DFT results

Within r2SCAN, Heusler Co$_2$GeMn ((111)-plane biaxial strain: -2%) is found to have an average DOS within approximately ±0.2 eV of the Fermi level of 0.301 states/eV per atom, a mean magnitude of the group velocity on the Fermi surface of 5.580 10⁵ m/s, a spin polarization near the Fermi level of 83.93 %, a maximum local spin moment of 3.213 μB, a strain energy per atom of 13.85 meV atom⁻¹ and a ⟨σ$_∥$⟩ (tension positive) of -9.830 GPa. In experiments on unstrained Co2GeMn (L21, Fm-3m), the ordered moment is 3.6 μB (for Mn).
Within HSE03, Au$_2$Ca$_3$Cd$_2$Sb$_4$ (#164) (keeping the Ca$_3$Au$_2$Zn$_2$Sb$_4$ lattice) is found to have a theoretical E$_{gap}$ of 0.00 eV.
Within LAK, Mg$_3$O$_6$Y$_2$ (#160) (remark: doubtful: it includes the strain energy of another functional's geometry) is found to have a ΔE$_f$ of -3.23 eV/atom.
Co7Ni (P-6m2) was studied in MACE-MPA-0 (machine-learned potential) (remark: without LO-TO splitting), where its highest Γ-point phonon frequency equals 257 cm^-1.
Ag$_3$Ni$_2$ (#139) was studied in rev-vdW-DF2, where its average DOS within approximately ±0.2 eV of the Fermi level equals 0.839 states/eV per atom, its spin polarization near the Fermi level equals -53.66 % and its maximum local spin moment equals 0.463 μB.
Within MACE-MPA-0 (machine-learned potential), AsK$_2$Li$_4$Sb (#25) ((001)-plane biaxial strain: +1.5%) is found to have a volume of 26.2 A^3/atom.
Within PBEsol, CdLi$_2$SiTe$_4$ (#1) is found to have a volume of 29.3 A^3/atom.
HgSe$_4$Te$_2$Zn$_5$ (#157) was studied in r2SCANh, where its theoretical E$_{gap}$ equals 1.48 eV.